DFT results

oxygen-vacancy–sulfur complex near the interface of an amorphous Al₂O₃ film on amorphous InGaZnO₄, 1.2 Å into the amorphous Al2O3 from interface 1 by r2SCAN meta-GGA (remark: one site in one model; a metastable level in HSE06; the glass itself may hold the carrier; the same calculation in HSE06 missed its lab check) → transition level above valence band of amorphous InGaZnO4 (+2/+1) 0.50 eV
(C_O + H) near the a-SiO₂/a-InGaZnO₄ interface (model 2), 1.7 Å into the amorphous SiO2 from interface 1 by HISS (remark: one site in one model; a metastable level in HSE06; the passivant doesn't stay bonded at the defect; its depth differs with its charge; the same calculation in HSE06 missed its lab check) → transition level above valence band of amorphous InGaZnO4 (+2/+1) 1.67 eV